Ba2N2F (C2/c, no. 15), +2% (001) biaxial strain, out-of-plane dimension fixed
functional: DFT-PBEsol
density of states within about 0.2 eV of the Fermi level: 0.416 states/eV per atom
energy relative to the unstrained cell: 3.667 meV/atom
mean in-plane stress, positive in tension: 1.242 GPa